DFT results

Task: estimate the HSE06 at r2SCAN's lattice result for the (Ni<sub>i</sub> + S<sub>Si</sub>) complex in diamond cubic Si [Fd-3m, No. 227] (q = 0, point group Cs).
Answer: d(S–Ni) at the defect (64-atom host supercell, 1 k-point) 2.171 angstrom